At the r2SCAN ΔSCF on r2SCAN+rVV10 geometries level, an O atom (in ClMoO2; bonded to Mo, and to La of the surface; one of 2 alike) of the adsorbed product of the step MoO2Cl2 → MoO2Cl* + Cl* on clean hexagonal La2O3(0001) (coverage 0.83 per nm²) (remark: not checked against measurements; the product may have lower forms) shows an initial-state component of the O 1s binding energy shift with respect to O bound to Mo in gaseous MoO2Cl2 of -2.67 eV. At the GGA-PBEsol level, the Σ11 (113)[1-10] symmetric tilt grain boundary in L12 Al3Sc (remark: not checked against measurements) shows a grain boundary formation energy of 0.504 J/m^2. At the RPBE//rev-vdW-DF2 level, *CH3NH2 → *CH3 + *NH2 on the Si-terminated (112) facet of tetragonal-phase WSi2 (remark: not checked against measurements) shows a ΔEr (each adsorbed species calculated separately) of -1.34 eV. According to optB88-vdW//r2SCAN+rVV10, the reaction MoCl5 → MoCl4* + Cl* at a full inhibitor layer of bis(dimethylamino)dimethylsilane (bound by SiMe2(NMe2)2 + H* → SiC4H12N* + C2H7N; 2.0 per nm²) on amorphous TiO2 surface with an OH density of 4.1 nm⁻² (1.46 nm² cell) (remark: not checked against measurements; in the adsorbed product the ligand only bridges to the surface; one patch of a glass that a learned potential made) has a ΔEr for forming the adsorbed products from the non-interacting reactants of -0.83 eV. According to r2SCAN + Landauer transport, the hcp Ti(0001)–hcp Ru(0001) contact (the lowest in energy of 3 small samples, listed from the bottom up, matched at 13:16 surface cells, strained by up to 1.1%, each crystal's close-packed rows turned from the last one's by 14°, with about 25% of the atoms exchanged at random between the two interfacial planes) (remark: this method missed its lab check on sharp joins of pure metals; the mixing is imposed, and needn't be stable; may not be converged) has an areal resistance of 1.89 fΩ m², an average electron reflection coefficient, incident from the bottom Ti of 48.9 %, a mean electron reflection probability for incidence from the upper Ru of 80.0 % and a specific Landauer conductance (per unit area) of 0.3400 ×10¹⁵ S/m². According to GGA-PBEsol, the band of the antisymmetric deformation of SiH3 bonded to Ge (2 modes per cell) at the reacting site after the step SiH3CH3(g) → SiH3* + CH3* (at the two atoms of one dimer (bare Ge and bare Ge)) on Si(001)-(2×1) surface terminated with hydrogen except at the reaction site (2.4 nm² cell) (remark: not checked against measurements; the product may have lower forms) has an integrated IR absorption intensity per cell, polarised along the surface normal of 0.9 km/mol. At the r2SCAN+rVV10//rev-vdW-DF2 level, the (10-11) surface of Pd2Si in P-62m (outer planes as cut: Pd/Si/PdSi/Si at depths of 0.0/0.2/0.7/1.2 Å) (remark: not checked against measurements) shows a surface energy γ (at mid-range chemical potentials) of 1.77 J/m^2. At the r2SCAN+rVV10 with PBEsol's Born charges and ε∞ level, rutile TiO2 ((111) film clamped to the lattice of SnO2, space group Cc, the ideal rutile cell's axes a ≤ b, single domain at 0 K and fixed strain) (remark: this method missed its lab check; the cell is polar, so this may be a frozen ferroelectric's response; undoped rutile TiO2 comes out much too soft) shows an average total (electronic + ionic) dielectric constant of 109, a static k value in the film thickness direction of 128, an a-axis static dielectric constant of 75.2, an εb(0) of 75.2 and a static permittivity parallel to the c axis of 175. At the r2SCAN+rVV10 level, TiO2 in the rutile structure with Hf occupying 1 of the Ti sites in 8 formula units ((110) film at 0% biaxial strain, space group C2/m) (remark: not checked against measurements; for one orientation of the dopants) shows an elastic strain energy relative to the stress-free state of 0.0 meV per formula unit and an average in-plane stress σ_avg (> 0 for tension) of 0.0 GPa. At the r2SCAN-D4//ωB97X-D3(BJ) level, gaseous VMe4 (name: tetramethylvanadium) (remark: not checked against measurements) shows an IE_v of 7.03 eV, an IP_ad of 6.84 eV, an EA (vertical) of 0.88 eV, an EA (adiabatic) of 1.30 eV and a vertical electron detachment energy of the anion of 1.61 eV. According to PBE0-D3(BJ), gaseous SF2 has a R(S-F), central atom-ligand of 1.592 angstrom, an IAO atomic charge at the S centre of 0.86 e and a Bader partial charge on the S centre of 1.32 e. At the rev-vdW-DF2 level, an AbA CaC BcB CbC stacked WSe2 multilayer (layer number N = 4) (sites lettered from the bottom, anions in capitals) (remark: not checked against measurements) shows a unit-cell parameter frozen at the single-layer value of 3.299 angstrom, an areal binding energy per interlayer interface of 22.66 meV Å⁻², a potential step ΔV (upper minus lower vacuum) of 106.7 mV and an out-of-plane 2D polarisation (positive upwards) of 0.945 pC/m. According to r2SCAN+rVV10//PBE0-D3(BJ), the gas-phase reaction Mo(N(CH3)2)4 → Mo(CH3NCH2)(N(CH3)2)2 + HN(CH3)2 (remark: the same calculation in ωB97M-V missed its lab check on main-group barriers; the products need a change of spin) has a ΔH‡(298 K), single step of 163.2 kJ/mol. At the GGA-PBEsol level, the band of the skeletal bend at N bonded to two C and Ge (mixed with the Ge-N stretch of N bonded to two C and Ge; skeletal bend at Ge bonded to three Ge and N; one mode per cell) at the reacting site after the step Ge-H* + SiMe3(NMe2) → Ge-NMe2* + SiHMe3 on H-passivated Ge(100)-2×1 surface made up of H–Ge–Ge–H dimers (1.3 nm² cell) (remark: not checked against measurements; the product may have lower forms) shows an integrated IR absorption intensity per cell, polarised along the surface normal of 1.4 km/mol. According to optB88-vdW//rev-vdW-DF2, the CH4/Mo(321) adsorption system (remark: the same calculation in rev-vdW-DF2 missed its lab check on binding energies) has a ΔG of adsorption at 200 °C and a pressure of 10 Pa, harmonic adsorbate model of 0.68 eV, a ΔG of adsorption at 300 °C and a pressure of 10 Pa, harmonic adsorbate model of 0.87 eV and a ΔG of adsorption at 400 °C and a pressure of 10 Pa, harmonic adsorbate model of 1.05 eV. According to r2SCAN on r2SCAN+rVV10 geometries, a surface O atom (bonded to Ga, and to C of the adsorbate; 0.4 Å above the adsorbate-free surface's top heavy atom) beside intact adsorbed CoCp(CO)2 on bare a-InGaZnO4 (coverage 0.86 per nm²) (remark: one small patch, and a learned potential made the glass; a bond of the surface opens) has a Q_Bader of O (ground state) of -1.22 e and a final-state partial charge on O from Bader analysis, including the charge of the core hole of -0.72 e. At the r2SCAN ΔSCF on HSE06 geometries level, an Al atom (bonded to 5 O at 1.79 to 2.04 Å; 1.7 Å from the defect's centre; 2.0 Å into the amorphous Al2O3 from the interface) at an O vacancy (charge +2; 0.3 Å into the amorphous Al2O3 from the interface) in a stack of a-ZrO2 on a-Al2O3 (remark: atoms' shifts narrowly missed their lab check; one small model of the interface; includes a wider rearrangement of the stack; atoms move off their sites; the defect has rebonded away from its first site; the frozen core made Al's shifts 12% off in test molecules; not converged with the cell's size) shows a ΔBE(Al 2p) vs. the interior mean of defect-free amorphous Al2O3 of 0.46 eV. At the r2SCAN+rVV10 level, an individual Se atom on a suspended single-layer h-BN membrane with an isolated boron monovacancy (remark: r2SCAN+rVV10 missed the one such barrier measured; only between two bound sites, not for getting free; leaving the opening costs more) shows a sheet-crossing barrier Eb referenced to the landing site of 3.42 eV. According to RPBE ΔSCF on r2SCAN+rVV10 geometries, an O atom (bonded to S, and to Cu of the surface) of intact adsorbed MeSO3H on pristine Cu(111) (coverage 1.14 per nm²) (remark: not checked against measurements) has a core-level O 1s binding-energy shift (relative to O bonded to S in gaseous MeSO3H, after adding the adsorbate-free surface's work function) of -1.54 eV. At the r²SCAN level, Cl_C in B4C in Cm (on the 2a site with 4 B neighbours at a mean 1.56 Å) shows a Bader charge of the Cl atom in charge state +3 of -0.87 e, a Bader charge of the Cl atom in charge state +2 of -0.81 e, a Bader charge of the Cl atom in charge state +1 of -0.81 e, a Bader charge of the Cl atom in charge state 0 of -0.80 e and a Bader charge of the Cl atom in charge state -2 of -0.81 e. At the RPBE//rev-vdW-DF2 level, the reaction SiF2I2* → SiFI2* + F* on Si-terminated CoSi2(111) (remark: not checked against measurements) shows a ΔEr (each adsorbed species calculated separately) of -0.33 eV. At the r2SCAN+rVV10 level, a supported Mo_3 cluster on hydroxylated α-Al2O3(0001) at a bridging-OH density of 15.3 nm⁻² (lowest flat-lying form) (remark: the flat form isn't level) shows a shortest intracluster Mo–Mo distance of 2.16 angstrom, a min. distance to a surface oxygen atom of 2.18 angstrom, a sum of the Bader charges of the cluster atoms of 0.17 e, a net spin magnetisation of the cluster by Hirshfeld partitioning of 1.7 μ_B and an energy to detach the cluster from the support with its shape held frozen (positive if bound) of 2.33 eV. At the PBEsol ΔSCF on r2SCAN+rVV10 geometries level, a surface N atom (bonded to H and Si, and to Hf of the adsorbate; accepting an H bond from N; 0.1 Å above the adsorbate-free surface's top heavy atom) beside the adsorbed product of the step N-Hf(NMe2)3* + NH3 → N-Hf(NH2)(NMe2)2* + HNMe2 (earlier: Hf(NMe2)4 binds at N-H and loses NMe2 as HNMe2) on NH2/NH-terminated β-Si3N4(0001) with 6.0 NH2 nm⁻² and 6.0 NH nm⁻² (coverage 0.67 per nm²) (remark: its lab check passed, but had no case like this; the product may have lower forms) shows a N 1s core ionization energy (relative to the vacuum level of the surface with no adsorbate, calibrated using one experimental peak) of 400.39 eV and a ΔBE(N 1s) vs. the substrate peak of -0.16 eV. According to r2SCAN+rVV10, HNEtMe adsorbed on bare TiN(100) (coverage 0.86 per nm², intact) (remark: this method missed its lab check) has an E_ads (negative for stable adsorption) of -1.17 eV.